Simulation summary

ωB97X-D3(BJ) predicts that gaseous MoH(CO)5 (name: pentacarbonylhydridomolybdenum) has a largest C–Mo–H bond angle of 147 degrees.